Calculated properties

When Zn3SiGe2N6 (C2/m) is calculated with DFT-LDA, the mean atomic volume is 9.0 Å³ per atom.
We ran DFT (r2SCAN) on the (100) surface of In2AlAs2Sb (Imm2) (4.3 Å film) and found that its EA is 3.70 eV.
We ran DFT-LDA on a Ta_Hf[0] center in Ta2HfC3 (P-3m1) (48 atoms per supercell, pure elements as reference) (remark: doubtful: it includes the strain energy of another functional's geometry) and found that its E_f is 0.93 eV.
When ordered LaAl1.5In0.5 (Pmm2) is calculated with WC, the near-Fermi-level density of states (DOS, window half-width ≈ 0.4 eV) is 0.558 states/eV per atom.
We ran MACE-MPA-0 (machine-learned potential) on ordered GaTa0.75Nb0.25O4 (I-42m) and found that its formation enthalpy is -2.53 eV per atom.
When a sheet of ordered Hf0.5Zr0.25Ti0.25S2 (C2/m) (2L) is calculated with MACE-MPA-0+D3(BJ) (machine-learned potential), the cleavage energy is 0.40 J/m².
We ran DFT (PBEsol) on RuCoSi2 (P4/mmm) and found that its mean atomic volume is 11.4 Å³ per atom.
We ran DFT (PBE) on a Hf_Zr center (site 3 of 3) in TiWZr3C5 (R3m) (16.7% Hf-doped) and found that its near-Fermi-level density of states (DOS, window half-width ≈ 0.4 eV) is 0.246 states/eV per atom.
We ran PW91 on the (110) surface plane of indium(II) telluride (InTe) (C2/m) (8.3 Å thin film) (remark: doubtful: it includes the strain energy of another functional's geometry) and found that its surface formation energy is 0.07 J/m².
We ran DFT (r2SCAN) on the (100) surface of FeCoNi (C2/m) (17.8 Å film) and found that its magnetic moment per atom is 1.69 μ_B/atom.
When IrRu3Se8 (R-3) is calculated with DFT-LDA, the mean atomic volume is 17.5 Å³ per atom.
We ran DFT (PBEsol) on Nb substituting for Zr in ZrO2 (P42/nmc) (1 in 8) (remark: doubtful) and found that its highest spin magnetic moment among all atomic sites is 0.428 μB.
When the (11-20) surface plane of O3-TiNaO2 (6.0 Å thin film) is calculated with SevenNet-0 (machine-learned potential), the surface formation energy is 0.73 J/m².
We ran DFT (PBE) on a (100) film of moly disilicide (MoSi2) (about 8 Å thick, with vanadium in place of the outermost molybdenum) and found that its near-Fermi-level density of states (DOS, window half-width ≈ 0.2 eV) is 0.611 states/eV per atom, its DOS spin polarization near EF is 6.61 % and its highest spin magnetic moment among all atomic sites is 1.019 μB.
When Bi3SbSeTe5 (Cm) is calculated with rVV10, the mean atomic volume is 34.7 Å³ per atom.
When a V_Se[0] center (2-fold site) in FeCsSe2 (Immm) (32 atoms/cell) is calculated with DFT-LDA, the near-Fermi-level density of states (DOS, window half-width ≈ 0.4 eV) is 0.715 states/eV per atom, the net μ_spin per cell is 24.5 μB and the highest spin magnetic moment among all atomic sites is 3.045 μB.
When the (11-20) surface plane of Al3CuPt (P3m1) (4.2 Å thin film) is calculated with DFT (PBE), the surface formation energy is 1.21 J/m².
When InAgAu3 (P3m1) is calculated with DFT (PBE), the unit cell dimension a is 4.599 Å, the c-axis lattice parameter is 5.738 Å, the D_calc is 12.85 g/cm³, the mean distance to the closest neighbouring atom is 2.784 Å and the minimum interatomic distance is 2.765 Å.
When AlGaO3 (R-3c) is calculated with DFT-LDA (remark: doubtful: it includes the strain energy of another functional's geometry), the formation enthalpy is -2.75 eV per atom.
We ran MACE-MPA-0 (machine-learned potential) on a V_N[0] center (next to 5 Ti and 1 Zr) in Ti5ZrN6 (C2/m) (36 atoms per supercell, pure elements as reference) and found that its E_f is 2.52 eV.
We ran DFT (PBEsol) on a V_Ni[0] center in NiPtFe6 (P4/mmm) (32 atoms per supercell, pure elements as reference) and found that its E_f is 1.74 eV.
We ran DFT (PBEsol) on the (110) surface plane of GaPtLi2 (F-43m) (6.3 Å thin film) and found that its calculated bandgap energy is 0.00 eV.
We ran DFT (PBE) on the (100) surface plane of rock-salt germanium(II) telluride (Fm-3m) (12.0 Å thin film) and found that its VBM depth below vacuum is 4.07 eV.
When Si2CGe (Pmm2) is calculated with DFT (PBEsol), the unit cell dimension a is 3.368 Å, the b is 3.566 Å and the c-axis lattice parameter is 5.115 Å.
When a V_I[0] center (site 3 of 4) in ordered Mg0.5Hg0.5I2 (P2_1/m) (24 atoms per supercell, pure elements as reference) is calculated with PET-OMat-S+D3(BJ) (machine-learned potential), the E_f is 2.21 eV.
When a sheet of aluminum trichloride (AlCl3) (C2/m) (2L) is calculated with DFT-LDA, the calculated lowest direct bandgap is 5.136 eV.
We ran DFT (PBE) on ordered Ge0.25Si0.75O2 (P2/m) and found that its calculated largest energy gap near the Fermi level is 3.533 eV and its calculated highest occupied to lowest unoccupied eigenvalue gap is 3.533 eV.
We ran DFT (r2SCAN) on TiVO4 (Cm) and found that its average distance d_avg from V to the 5 nearest atoms is 1.905 Å.
When the (11-20) surface plane of Al3NPAs (P3m1) (3.7 Å thin film) is calculated with HSEsol, the calculated lowest direct bandgap is 2.433 eV.
When the (11-20) surface of InBPAs (P3m1) (5.6 Å film) is calculated with PET-OMat-S (machine-learned potential), the surface formation energy is 0.32 J/m².
We ran DFT (PBEsol) on AuPt (R-3m) and found that its unit cell dimension a is 2.820 Å, its c-axis lattice parameter is 14.02 Å, its D_calc is 20.23 g/cm³, its mean distance to the closest neighbouring atom is 2.820 Å and its minimum interatomic distance is 2.820 Å.
When the (010) surface plane of digold trioxide (Au2O3) (Fdd2) (6.4 Å thin film) is calculated with HSE06@PBE (remark: doubtful: the step to a band edge, which was taken from another method's bands, may not hold here), the VBM depth below vacuum is 7.37 eV.